First-principles data

At the r2SCAN level, Ru2CrSi [Fm-3m] shows a calculated density of 9.22 g/cc, a signed distance to the hull of all other phases (positive above) of -189 meV atom⁻¹ and a cohesive energy per atom of 5.71 eV atom⁻¹. At the r2SCAN level, rhombohedral CuNi3MnLu [R3m] shows a calculated density of 9.67 g/cc, a cohesive energy per atom of 4.55 eV atom⁻¹ and an electronic DOS g(EF) of 0.512 per eV per atom.